First-principles data

- CuMg$_{3}$Sn$_{2}$Y$_{3}$ in P$\bar{6}$2m, #189: r²SCAN dip position in the reflection spectrum 560 nm, reflectance R(λ$_{dip}$) 51 %
- SeSiTa in P4/nmm, #129: r²SCAN+rVV10 dip position in the reflection spectrum 540 nm, reflectance R(λ$_{dip}$) 35 %